Calculated properties

MgRuRhSi in #216 was studied in SevenNet-0 (machine-learned potential), where its formation energy per atom equals -0.59 eV/atom.